First-principles data

Q: What does HISS give for the niobium–indium complex (Nb_Hf–In_Hf) in m-HfO₂ (M_tot = 1 μ_B at q = +1, M_tot = 0 μ_B at q = 0) (remark: such values missed their lab check)?
A: The Eem for electron capture at q = +1 (vertical, if radiative) is 4.21 eV.